Simulation summary

B2 ScZn (space group Pm-3m), r2SCAN structure by HSE06 + Boltzmann transport with a constant relaxation time (remark: the same calculation in r2SCAN missed its lab check on Hall coefficients for a constant mean free path; the mean Hall coefficient's sign depends on the scattering that is assumed) => ordinary Hall coefficient R0 in the weak-field limit at 295 K (negative for electron-like carriers) 1.13 ×10⁻¹⁰ m³/C
Li2La2Si3 (space group Cmcm), geometry optimized at the r²SCAN level, axis convention a < c < b by r2SCAN with spin–orbit coupling + Boltzmann transport with a constant mean free path (remark: the same calculation in r2SCAN missed its lab check; the mean Hall coefficient's sign depends on the scattering that is assumed; so anisotropic that a polycrystal's value can lie far from the mean) => ordinary RH (B ∥ a, B → 0, 295 K) -43.7 ×10⁻¹⁰ m³/C, ordinary low-field Hall coefficient RH for B ∥ b at 295 K (negative for electrons) 10.4 ×10⁻¹⁰ m³/C, low-field ordinary Hall coeff. (295 K, B ∥ c, n-type negative) 4.11 ×10⁻¹⁰ m³/C, orientation-averaged normal Hall coefficient at 295 K (low field, negative for n-type conduction) -9.73 ×10⁻¹⁰ m³/C
TiAl3-type TaGa3, r2SCAN-relaxed structure by r2SCAN with spin–orbit coupling + Boltzmann transport with a constant mean free path (remark: the same calculation in r2SCAN missed its lab check; the mean Hall coefficient's sign depends on the scattering that is assumed) => ordinary RH (B ∥ a, B → 0, 295 K) -34.6 ×10⁻¹⁰ m³/C, low-field ordinary Hall coeff. (295 K, B ∥ c, n-type negative) 14.3 ×10⁻¹⁰ m³/C, orientation-averaged normal Hall coefficient at 295 K (low field, negative for n-type conduction) -18.3 ×10⁻¹⁰ m³/C
half-Heusler LiInSn, r2SCAN-relaxed structure by PBEsol + Boltzmann transport with a constant mean free path (remark: the same calculation in r2SCAN missed its lab check) => ordinary Hall coefficient R0 in the weak-field limit at 295 K (negative for electron-like carriers) -13.9 ×10⁻¹⁰ m³/C
Mo3NiB3 (space group Cmcm), relaxed using the r2SCAN functional, a the shortest axis and c the longest by LAK + Boltzmann transport with a constant relaxation time (remark: the same calculation in r2SCAN missed its lab check on Hall coefficients for a constant mean free path) => ordinary RH (B ∥ a, B → 0, 295 K) -3.13 ×10⁻¹⁰ m³/C, ordinary low-field Hall coefficient RH for B ∥ b at 295 K (negative for electrons) -2.03 ×10⁻¹⁰ m³/C, low-field ordinary Hall coeff. (295 K, B ∥ c, n-type negative) -4.59 ×10⁻¹⁰ m³/C, orientation-averaged normal Hall coefficient at 295 K (low field, negative for n-type conduction) -3.25 ×10⁻¹⁰ m³/C
CaNi4Sn2 (space group I4/mcm), r2SCAN-relaxed structure by HSE06 + Boltzmann transport with a constant relaxation time (remark: the same calculation in r2SCAN missed its lab check on Hall coefficients for a constant mean free path; so anisotropic that a polycrystal's value can lie far from the mean) => ordinary RH (B ∥ a, B → 0, 295 K) -0.775 ×10⁻¹⁰ m³/C, low-field ordinary Hall coeff. (295 K, B ∥ c, n-type negative) -3.09 ×10⁻¹⁰ m³/C, orientation-averaged normal Hall coefficient at 295 K (low field, negative for n-type conduction) -1.55 ×10⁻¹⁰ m³/C
Mo3Al2C (space group P4132), r2SCAN structure by r2SCAN with spin–orbit coupling + Boltzmann transport with a constant mean free path (remark: the same calculation in r2SCAN missed its lab check) => ordinary Hall coefficient R0 in the weak-field limit at 295 K (negative for electron-like carriers) 8.03 ×10⁻¹⁰ m³/C
MnP-type PtGe (space group Pnma), r2SCAN structure, axes b < a < c by HSE06 + Boltzmann transport with a constant relaxation time (remark: the same calculation in r2SCAN missed its lab check on Hall coefficients for a constant mean free path; the mean Hall coefficient's sign depends on the scattering that is assumed) => ordinary RH (B ∥ a, B → 0, 295 K) 1.20 ×10⁻¹⁰ m³/C, ordinary low-field Hall coefficient RH for B ∥ b at 295 K (negative for electrons) -3.11 ×10⁻¹⁰ m³/C, low-field ordinary Hall coeff. (295 K, B ∥ c, n-type negative) 2.49 ×10⁻¹⁰ m³/C, orientation-averaged normal Hall coefficient at 295 K (low field, negative for n-type conduction) 0.193 ×10⁻¹⁰ m³/C
BaPtSi (space group P213), r2SCAN structure by r2SCAN with spin–orbit coupling + Boltzmann transport with a constant mean free path (remark: the same calculation in r2SCAN missed its lab check) => ordinary Hall coefficient R0 in the weak-field limit at 295 K (negative for electron-like carriers) 13.4 ×10⁻¹⁰ m³/C
SrGaSn (space group P63/mmc), r2SCAN structure by HSE06 + Boltzmann transport with a constant mean free path (remark: the same calculation in r2SCAN missed its lab check; so anisotropic that a polycrystal's value can lie far from the mean) => ordinary RH (B ∥ a, B → 0, 295 K) -28.5 ×10⁻¹⁰ m³/C, low-field ordinary Hall coeff. (295 K, B ∥ c, n-type negative) -8.05 ×10⁻¹⁰ m³/C, orientation-averaged normal Hall coefficient at 295 K (low field, negative for n-type conduction) -21.7 ×10⁻¹⁰ m³/C
Li2AuIn (space group F-43m), r2SCAN-relaxed structure by PBEsol + Boltzmann transport with a constant mean free path (remark: the same calculation in r2SCAN missed its lab check) => ordinary Hall coefficient R0 in the weak-field limit at 295 K (negative for electron-like carriers) 0.623 ×10⁻¹⁰ m³/C
rock salt SnSb, r2SCAN-relaxed structure by PBEsol + Boltzmann transport with a constant relaxation time (remark: the same calculation in r2SCAN missed its lab check on Hall coefficients for a constant mean free path; without dispersion, so weakly bound layers or chains may lie too far apart) => ordinary Hall coefficient R0 in the weak-field limit at 295 K (negative for electron-like carriers) -1.33 ×10⁻¹⁰ m³/C